{"compound": "Pt₃Al", "space_group": "I4/mcm, tetragonal", "method": "HISS", "density of states within about 0.4 eV of the Fermi level [states/eV per atom]": 0.366}